First-principles data

Formula	Space group	Case	Theory	Remark	Result
clean W(110)	-	MoCl5 adsorbed on a full inhibitor layer of hexanethiol (bound by HexSH → C6H13S* + ½ H2; 6.1 per nm²), less one molecule per cell,, cell footprint 1.48 nm²	rev-vdW-DF2//r2SCAN+rVV10	not checked against measurements; it binds more strongly between the inhibitors; the adsorbed precursor is ionized, so this holds only at about one per cell; the reference layer relaxed to a lower form	molecular ΔE_ads (negative for binding) -1.51 eV
cleavage of the Si-N bond in Si(OH)3-NH2 (a Si3N4 model cluster) by aqueous F⁻	-	plus 2 explicit H2O, etchant conc. 1 M, proceeding associatively	ωB97M-V/SMD//B3LYP-D4	this method missed its lab check	electronic energy of the reactant complex relative to the isolated reactants -64.6 kJ mol⁻¹; ΔE_elec of TS1 (Si-F formation) vs. separated reactants -33.4 kJ mol⁻¹; electronic energy change from the separated reactants to the first intermediate (adduct) -56.8 kJ mol⁻¹; electronic energy ΔE of the second TS (transfer of H) measured from the separated reactants -32.1 kJ mol⁻¹; Eel(INT2, adduct) − Eel(separated reactants) -49.5 kJ mol⁻¹; electronic energy ΔE of the third TS (transfer of H) measured from the isolated reactants -44.6 kJ mol⁻¹
Cl_i in a-InGaZnO4 (quench rate 3 K/ps)	-	site optimized at q = -1 to chloride, Cl bound to Ga, Zn and Zn neighbors at 2.47, 2.79 and 2.81 Å respectively, εF at the CBM, Cl chemical potential from ½Cl2	HSE06 (relaxed in HSE06)	a learned potential made the glass; not checked against measurements; one site in one model	E^f (q = -1) -0.25 eV
amorphous indium-zinc oxide (1:2 In:Zn)	-	In atom (bonded to 5 O; 3.98 Å from the defect) at an O vacancy holding one H (charge +1; as H on metal; the missing O was bonded to 1 In and 3 Zn; nearest metals Zn at 1.6 Å, Zn at 2.3 Å, In at 2.3 Å, Zn at 2.9 Å and Zn at 3.6 Å)	LAK on r2SCAN geometries	such values missed their lab check, which had only other elements; a learned potential made the glass; includes a lasting rearrangement of the glass	¹¹⁵In C_Q 200 MHz
Mo(NH2)I3* dissociation to Mo(NH2)I2* and I* on the Mo/N termination of β-Mo2N(001)	-	-	harmonic transition-state theory on r2SCAN+rVV10//rev-vdW-DF2	the same calculation in rev-vdW-DF2 missed its lab check on barriers; the program warned about an electronic state; close to its periodic image, so may depend on the cell's size; may include the slab's own magnetism; further bonds break past the saddle	log10 of the forward rate coefficient in s⁻¹ at 200 °C 13.0; log10 of the forward rate coefficient in s⁻¹ at 300 °C 13.1; log10 of the forward rate coefficient in s⁻¹ at 400 °C 13.1
the reaction Al(CH3CH(CH2)CH3)F* → Al(CH3CH(CH2)CH3)* + F* on Al-terminated RuAl(100)	-	-	RPBE//rev-vdW-DF2	-	Ea from the adsorbed reactant 0.85 eV
Y-substituted Pbca Hf0.5Zr0.5O2 (antipolar orthorhombic), Y/(all cations) = 6.25%, compensating O vacancy site fraction = 1.56%	-	0% biaxial strain relative to the polar phase's (111) plane, lowest-energy orientation for this phase, one Hf15Zr15Y2O63 SQS cell	PBEsol	not checked against measurements	short lattice constant of the pseudocubic cell 5.028 Å; intermediate pseudo-cubic cell parameter 5.089 Å; longest pseudocubic lattice parameter 5.244 Å
organosilicate glass (SiCOH) with two methyl groups to three Si (modelled as Si27C18O45H54)	-	one CO molecule, at one cell's bottleneck, centred 1.38 Å from the nearest atom of the undisturbed glass, closest contact O to H 2.39 Å	PBE0-D3(BJ) on r2SCAN+rVV10 geometries	not checked against measurements; the glass is a bond-switching model; one of the path's saddles is unconfirmed, so the barrier may be too low	overall permeation barrier along the optimal minimum-energy path (MEP) through the glass, referenced to the isolated gas species 0.21 eV; diffusion energy barrier ΔE_diff (top of the easiest pathway through the glass, with the lowest-energy site as zero) 0.48 eV
IrAl	Pm-3m	free-standing 0.59 nm diameter [100] nanowire, 6 atoms per repeat, as Al3Ir3	RPBE on rescaled r2SCAN geometries	this method missed its lab check on elements' work functions	WF 4.33 eV
hexagonal Laves phase YOs2	-	geometry optimized at the r²SCAN level	PBEsol	-	Sharvin conductance per unit area through the (0001) plane 0.831 ×10¹⁵ S/m²; Sharvin conductance per unit area through the (10-10) plane 0.620 ×10¹⁵ S/m²; Sharvin conductance per unit area through the (11-20) plane 0.630 ×10¹⁵ S/m²; Sharvin conductance per unit area through the (10-11) plane 0.721 ×10¹⁵ S/m²
argutite (GeO2)	-	hydrogen in an interstitial position (H_{i}), charge +1, Cs symmetry, local vibrational mode: the 3rd highest of 4, a bend or wag of H across its bond to O	r2SCAN	-	¹⁶O → ¹⁸O isotope shift of the harmonic frequency for an O atom 0.99 Å from the defect H atom -4.5 cm-1
a-Al2O3 functionalized with OH at 7.2 groups/nm²	-	C atom (bonded to H, C and N; one of 2 alike) of intact adsorbed 1,3-dimethylimidazol-2-ylidene, adsorbate coverage of 0.90 per nm²	r2SCAN on r2SCAN+rVV10 geometries	one small patch, and a learned potential made the glass; the surface is metastable, as it has a lower form	Q_Bader of C (ground state) 0.47 e; Bader atomic charge q(C) in the core-hole final state, hole charge counted -0.79 e; Bader electron gain ΔN of the adsorbate in response to core ionization (overestimates the transferred charge) 0.10; full span of initial-state C 1s XPS shifts within the set of like atoms (highest − lowest) 0.06 eV
clean Mo(110)	-	Mo atom (in MoO2; bonded to 2 O, and to 4 Mo of the surface) of the adsorbed product of the step MoO2Cl* → MoO2* + Cl* (earlier: MoO2Cl2 dissociates at its bond to Cl), adsorbate coverage of 0.89 per nm²	r2SCAN ΔSCF on r2SCAN+rVV10 geometries	its lab check passed, but had no case like this; the product may have lower forms; less sure for a transition metal in a compound	Mo 3d5/2 BE (vs. EF, one-point calibration to experiment) 227.95 eV; Mo 3d5/2 relative binding energy (substrate line set to zero) 0.05 eV; ΔBE_initial(Mo 3d5/2) vs. substrate peak 0.29 eV; Mo 3d5/2 core-level shift from the substrate line (final-state part only) -0.24 eV
O vacancy in amorphous In–Zn–O with a cation ratio In:Zn of 1:5	-	averaged over samples, Fermi level at EC, chemical potential from ½O2	HISS	a learned potential made the glass; not checked against measurements	combined formation (lowest) and long-range migration energy, E_f + Eb, in the +2 charge state 4.21 eV
single Mo adatom on Ru(0001) with 0.25 ML Zn substituted into the top layer	-	-	transition-state theory on r2SCAN+rVV10 with PBEsol's prefactor	not checked against measurements; the slab's magnetism may be an artefact; the added element's arrangement is assumed	adatom hop rate per path along the easy diffusion direction at 25 °C 6.4e-16 s⁻¹; adatom hop rate per path along the easy diffusion direction at 100 °C 2.4e-10 s⁻¹; adatom hop rate per path along the easy diffusion direction at 250 °C 0.00053 s⁻¹; adatom hop rate per path along the easy diffusion direction at 400 °C 1.7 s⁻¹
alpha-quartz SiO2	P3221	Pb on Si's site, in its lowest form at each charge	r2SCAN	a doubtful state; not checked against measurements	lowest eigenvalue of the elastic dipole tensor in charge state -2, with the Fermi level at the VBM (positive for lattice expansion) 0.4 eV; elastic dipole tensor, middle principal component, q = -2, EF at VBM, positive if the defect expands the lattice 5.8 eV; most positive principal value of the elastic dipole tensor for charge state -2, Fermi level pinned at the VBM (positive for an expansive defect) 13.0 eV